DFT results

Q: What does DFT (r2SCAN) give for a neutral oxygen vacancy defect in monoclinic BiO2 [C2/c] (8f site at (0.09, 0.08, 0.98), O-rich conditions)?
A: The defect formation energy is 1.19 eV.

Q: What does hybrid DFT (HSE06) give for indium replacing tin in monoclinic SnGeS3 [P21/c] (remark: further charges may be stable)?
A: The transition level above valence band (+1/-1) is 0.92 eV and the transition level below conduction band (+1/-1) is 1.25 eV.

Q: What does DFT (r2SCAN) give for the trigonal K2TiF6 (10-10) surface [P-3m1] (K termination above F)?
A: The tensile surface stress averaged over directions is 0.1 N/m.

Task: estimate the hybrid DFT (HSE06) result for a random alloy of HgSe0.881Te0.119 [P3221].
Answer: theoretical band gap 1.33 eV

Q: What does DFT (r2SCAN) give for Bi2NiCoO6 [P21/c]?
A: The net moment is 0.12 μB/atom.

Q: What does r²SCAN with HSE06 band edges give for titanium replacing aluminum in tetragonal Al2S3 (Wyckoff site 16h, x = 0, y = 0.02, z = 0.67, growth conditions giving the lowest defect formation energy)?
A: The formation energy with Fermi level in mid gap is 0.49 eV.

Task: estimate the r²SCAN+rVV10 result for the orthorhombic BaYAgSe3 (001) surface [Cmcm] (a half-occupied layer of BaAgSe termination above Se).
Answer: outer atoms move out from slab middle (Ba) -0.52 Å, outer atoms move out from slab middle (Se) 0.16 Å and outer atoms move out from slab middle (Ag) -0.18 Å

Task: estimate the r²SCAN with HSE06 band edges result for Se on Sb's site in Cu3SbSe3 [Pnma].
Answer: transition level above valence band (+1/-1) 0.35 eV and transition level below conduction band (+1/-1) 0.96 eV